According to r²SCAN+rVV10, non-polar orthorhombic (Pbcn) HfO2 with Sn on 12.5% of the cation sites (stress-free, one quasi-random Hf28Sn4O64 cell) has an average Bader charge of Sn of 2.62 e, an average Bader charge of Hf of 2.74 e and an average Bader charge of O of -1.36 e. According to r²SCAN+rVV10, Pca2₁ ZrO2 with 3.12% Sn on the cation sites (σ = 0, single SQS configuration, Zr31SnO64) has an average Bader charge of Sn of 2.60 e, an average Bader charge of Zr of 2.69 e and an average Bader charge of O of -1.34 e. At the r²SCAN+rVV10 level, polar orthorhombic (Pca21) ZrO2 with Sn on 3.12% of the cation sites and uncompensated vacancies on 1.56% of the O sites (stress-free, one quasi-random Zr31SnO63 cell) shows an average Bader charge of Sn of 1.47 e, an average Bader charge of Zr of 2.69 e and an average Bader charge of O of -1.34 e.